Calculated properties

tetragonal La₂Au₃ZnIn₄ (P4̄m2, tetragonal) by r²SCAN → states at the Fermi level per eV per atom of its element (La 5d) 0.87, states at the Fermi level per eV per atom of its element (La 4f) 0.11, states at the Fermi level per eV per atom of its element (Au 5d) 0.088, states at the Fermi level per eV per atom of its element (Zn 3d) 0.009, states at the Fermi level per eV per atom of its element (In 5s) 0.034, states at the Fermi level per eV per atom of its element (In 5p) 0.43